Q: What does PBEsol give for the (10-11) surface of PtAg (space group P-3m1) (9.3 Å film)?
A: The density of states within about 0.2 eV of the Fermi level is 0.830 states/eV per atom.

Task: estimate the r2SCAN+rVV10 result for the (111) surface plane of Ni6Zn2C (space group Fm-3m) (film thickness 4.2 Å).
Answer: density of states within about 0.2 eV of the Fermi level 0.786 states/eV per atom

Task: estimate the r2SCAN result for the (110) surface plane of Mg3IrAu2 (space group P4/mmm) (film thickness 4.4 Å).
Answer: density of states within about 0.2 eV of the Fermi level 0.573 states/eV per atom

Q: What does BEEF-vdW give for Mo2Ru4CuAl (space group R-3m)?
A: The density of states within about 0.2 eV of the Fermi level is 0.291 states/eV per atom.

Task: estimate the r2SCAN+SOC result for the (110) surface plane of WSb2S (space group C2/m) (film thickness 9.4 Å).
Answer: density of states within about 0.2 eV of the Fermi level 0.370 states/eV per atom

Task: estimate the LDA result for HfPdIn (space group P-62m).
Answer: density of states within about 0.2 eV of the Fermi level 0.488 states/eV per atom

Task: estimate the r2SCAN result for the (101) surface plane of Mg2Au3Bi (space group P4/mmm) (film thickness 9.5 Å).
Answer: density of states within about 0.2 eV of the Fermi level 0.400 states/eV per atom

Q: What does LDA give for the (001) surface of Ta5W6Mo (space group Immm) (6.8 Å film)?
A: The density of states within about 0.2 eV of the Fermi level is 0.998 states/eV per atom.

Task: estimate the HSE06 result for the (001) surface of PoSe3 (space group Im-3m) (14.7 Å film).
Answer: density of states within about 0.2 eV of the Fermi level 0.481 states/eV per atom

Task: estimate the PBEsol result for the (010) surface plane of HfZr2MoC4 (space group C2/m) (film thickness 4.8 Å).
Answer: density of states within about 0.2 eV of the Fermi level 0.424 states/eV per atom

Task: estimate the HSE06 result for the (010) surface plane of La2InGe (space group Amm2) (film thickness 9.2 Å).
Answer: density of states within about 0.2 eV of the Fermi level 0.811 states/eV per atom

Task: estimate the HISS result for Ag7Cu3 (space group P4/mmm).
Answer: density of states within about 0.2 eV of the Fermi level 0.224 states/eV per atom

Task: estimate the r2SCAN result for LaY4Au5 (space group P4/mmm).
Answer: density of states within about 0.2 eV of the Fermi level 0.611 states/eV per atom

Q: What does AM05 give for the (0001) surface plane of Ti3Nb2Al2 (space group R-3m) (film thickness 13.3 Å)?
A: The density of states within about 0.2 eV of the Fermi level is 1.155 states/eV per atom.

Task: estimate the HSE06 result for the (110) surface plane of Hf5Se4 (space group I4/m) (film thickness 14.6 Å).
Answer: density of states within about 0.2 eV of the Fermi level 0.391 states/eV per atom

Task: estimate the PBEsol result for the (010) surface plane of NbV2C (space group Cmcm) (film thickness 8.8 Å).
Answer: density of states within about 0.2 eV of the Fermi level 0.903 states/eV per atom

Q: What does SCAN+rVV10 give for the (10-10) surface plane of CaCu2Si (space group R-3m) (film thickness 5.9 Å)?
A: The density of states within about 0.2 eV of the Fermi level is 0.470 states/eV per atom.

Task: estimate the LDA result for Ti2SnN (space group R3m).
Answer: density of states within about 0.2 eV of the Fermi level 0.617 states/eV per atom and mean Fermi velocity 3.601 10⁵ m/s

Task: estimate the PBEsol result for the (11-20) surface plane of NiCuSn2 (space group P-3m1) (film thickness 8.0 Å).
Answer: density of states within about 0.2 eV of the Fermi level 0.649 states/eV per atom

Task: estimate the r2SCAN result for the (110) surface of LuZn2 (space group Imma) (5.5 Å film).
Answer: density of states within about 0.2 eV of the Fermi level 0.713 states/eV per atom

Task: estimate the HSE06 result for the (10-11) surface plane of Ba4Zn2In (space group R-3m) (film thickness 14.6 Å).
Answer: density of states within about 0.2 eV of the Fermi level 0.764 states/eV per atom

Q: What does HSE06 give for the (110) surface of Nb5Pd4Au (space group P4/mmm) (3.9 Å film)?
A: The density of states within about 0.2 eV of the Fermi level is 0.795 states/eV per atom.

Q: What does r2SCAN+SOC give for the (001) surface plane of Ag2Al (space group C2/c) (film thickness 6.9 Å) (remark: doubtful)?
A: The density of states within about 0.2 eV of the Fermi level is 0.488 states/eV per atom.

Q: What does LDA give for a sheet of ZrSnS2Se2 (space group Cm) (1 layer)?
A: The density of states within about 0.2 eV of the Fermi level is 0.162 states/eV per atom.

Q: What does OFR2 give for TaNbN (space group P-3m1)?
A: The density of states within about 0.2 eV of the Fermi level is 0.443 states/eV per atom.

Task: estimate the HSE06 result for the (001) surface of SrGa2Al (space group Pnma) (17.2 Å film).
Answer: density of states within about 0.2 eV of the Fermi level 0.249 states/eV per atom

Task: estimate the SG4 result for the (110) surface plane of Y3Au2Ga (space group P4/mmm) (film thickness 5.0 Å).
Answer: density of states within about 0.2 eV of the Fermi level 1.332 states/eV per atom

Q: What does LDA give for NiTi (space group Pnma)?
A: The density of states within about 0.2 eV of the Fermi level is 1.025 states/eV per atom.

Q: What does optB88-vdW give for Pd7Au3 (space group C2/m)?
A: The density of states within about 0.2 eV of the Fermi level is 1.241 states/eV per atom.

Q: What does HSE06 give for HfNiSi2 (space group P4/nmm)?
A: The density of states within about 0.2 eV of the Fermi level is 0.390 states/eV per atom.

Q: What does HSE12 give for the (10-10) surface of Sc6IrSb2 (space group P-62m) (13.2 Å film)?
A: The density of states within about 0.2 eV of the Fermi level is 0.606 states/eV per atom.

Task: estimate the PBEsol result for WTi2O6 (space group P-31m).
Answer: density of states within about 0.2 eV of the Fermi level 0.531 states/eV per atom, spin polarisation near the Fermi level 42.90 %, shear modulus (Hill average) 120.1 GPa, Young's modulus (Hill average) 310.8 GPa, elastic constant C11 417.1 GPa and elastic constant C12 180.9 GPa